[DFT (r2SCAN)] amorphous form of InGaZnO4, Zn atom (bonded to 6 O; 3.93 Å from the defect) at interstitial H (charge -1; as a hydroxyl; nearest metals Ga at 2.4 Å, Ga at 2.5 Å, Ga at 2.7 Å, In at 2.8 Å and Ga at 2.9 Å) (remark: not checked against measurements; a learned potential made the glass; it may ionize in a larger cell; metals trap two of the electrons, and in HSE06 such forms are almost never as stable as charge +1; without the cell's charged background, about 0.2 eV higher per unit of positive charge; with the core hole its sign may differ): initial-state Zn 1s core-level shift (CLS) from the mean Zn binding energy in the defect-free film = -0.11 eV, Zn 1s binding energy shift in the initial-state approximation, relative to the same atom without the defect = 0.09 eV
[r²SCAN+rVV10] amorphous SiO2 with a surface OH density of 4.1 nm⁻², band of the rock of CH3 bonded to N (the lower in wavenumber of 2 such; 3 modes per cell) at the reacting site after the step O-H* + SiMe3(NMe2) → O-SiMe2(NMe2)* + CH4, 1.5 nm² cell (remark: such values missed their lab check in r2SCAN+rVV10; one small patch, and a learned potential made the glass; noisy force constants; the product may have lower forms): minimum harmonic wavenumber among the band's modes = 1138 1/cm, highest harmonic normal-mode frequency within the band = 1184 1/cm